We ran r2SCAN+rVV10 on the reaction CoCp(CO)2 → Co(C5H5)(CO)* + CO (CoCp(CO)2 = dicarbonyl(cyclopentadienyl)cobalt) on amorphous HfO2 with 6.7 OH/nm² (1.19 nm² surface unit cell) (remark: one patch of a glass that a learned potential made; other bonds change too) and found that its Co–O bond length of the newly formed bond in the product is 1.95 Å.